DFT results

At the HSE06 + SOC level, the Al0.6875Ga0.3125N/AlN interface, (10−10) orientation, at the in-plane lattice constant of Al0.375Ga0.625N (remark: this method failed a lab check: barrier for holes) shows a band offset VBM(Al0.6875Ga0.3125N) − VBM(AlN) of 0.363 eV.

According to HSE06 + SOC, the GaN/Al0.9375Ga0.0625N interface, (0001) orientation, at the in-plane lattice constant of GaN (remark: this method failed a lab check: barrier for holes) has a band offset VBM(GaN) − VBM(Al0.9375Ga0.0625N) of 0.492 eV.

According to HSE06 + SOC, Zn0.5Cd0.5S/In0.125Al0.875P on GaAs0.25P0.75(110) has a band offset VBM(Zn0.5Cd0.5S) − VBM(In0.125Al0.875P) of -0.603 eV, a calculated bandgap of Zn0.5Cd0.5S of 2.57 eV and a calculated bandgap of In0.125Al0.875P of 2.15 eV.

According to HSE06 + SOC, In0.1875Ga0.8125N/AlN on Al0.1875Ga0.8125N(0001) (remark: this method failed a lab check: barrier for holes) has a band offset VBM(In0.1875Ga0.8125N) − VBM(AlN) of 0.859 eV.

According to a dielectric-dependent hybrid + SOC, the β-Al0.5In0.25Ga1.25O3/β-Al1.5In0.25Ga0.25O3 interface, (001) orientation, at the in-plane lattice constant of β-Al0.5In0.25Ga1.25O3 (remark: this method failed a lab check: barrier for holes) has a band offset VBM(β-Al0.5In0.25Ga1.25O3) − VBM(β-Al1.5In0.25Ga0.25O3) of 0.399 eV.

At the a dielectric-dependent hybrid + SOC level, the La0.5Bi0.5ScO3/K0.5Na0.5SbO3 interface, (001) orientation, at the in-plane lattice constant of GdScO3 shows a band offset VBM(La0.5Bi0.5ScO3) − VBM(K0.5Na0.5SbO3) of 1.48 eV, a calculated bandgap of La0.5Bi0.5ScO3 of 3.79 eV and a calculated bandgap of K0.5Na0.5SbO3 of 2.19 eV.

According to HSE06 + SOC, the In0.4375Ga0.5625P/ZnS0.4375Se0.5625 interface, (110) orientation, at the in-plane lattice constant of GaAs has a band offset VBM(In0.4375Ga0.5625P) − VBM(ZnS0.4375Se0.5625) of 0.617 eV, a calculated bandgap of In0.4375Ga0.5625P of 1.94 eV and a calculated bandgap of ZnS0.4375Se0.5625 of 2.43 eV.

According to a dielectric-dependent hybrid + SOC, the KTaO3/KNb0.75Sb0.25O3 interface, (001) orientation, at the in-plane lattice constant of Ba0.5Ca0.5Hf0.5Sn0.5O3 has a band offset VBM(KTaO3) − VBM(KNb0.75Sb0.25O3) of -0.0234 eV, a calculated bandgap of KTaO3 of 3.62 eV and a calculated bandgap of KNb0.75Sb0.25O3 of 3.03 eV.

At the HSE06 + SOC level, the In0.25Ga0.75N/AlN interface, (0001) orientation, at the in-plane lattice constant of GaN (remark: this method failed a lab check: barrier for holes) shows a band offset VBM(In0.25Ga0.75N) − VBM(AlN) of 0.764 eV.

At the a dielectric-dependent hybrid + SOC level, β-Al0.25In0.5Ga1.25O3/β-AlIn0.5Ga0.5O3 on β-Al0.5In0.5GaO3(010) (remark: this method failed a lab check: barrier for holes) shows a band offset VBM(β-Al0.25In0.5Ga1.25O3) − VBM(β-AlIn0.5Ga0.5O3) of 0.163 eV.

According to HSE06 + SOC, AlAs0.75P0.25/MgS on GaAs(110) has a band offset VBM(AlAs0.75P0.25) − VBM(MgS) of 2.25 eV, a calculated bandgap of AlAs0.75P0.25 of 1.98 eV and a calculated bandgap of MgS of 4.53 eV.

According to HSE06 + SOC, GaN/In0.25Al0.5625Ga0.1875N on GaN(0001) (remark: this method failed a lab check: barrier for holes) has a band offset VBM(GaN) − VBM(In0.25Al0.5625Ga0.1875N) of 0.0619 eV.